DFT results

We ran r2SCAN+rVV10 on the (010) surface of K2GeAs2 [Ibam] and found that its electron affinity (semilocal DFT) is 1.90 eV and its semilocal IP is 3.01 eV. When trigonal YLuO₃ [#156] is calculated with an optimally tuned hybrid (PBE-based, with a spin-orbit correction), the calculated energy difference ΔEg between the smallest direct and fundamental band gaps using the optimally tuned (OT) hybrid is 0.00 eV.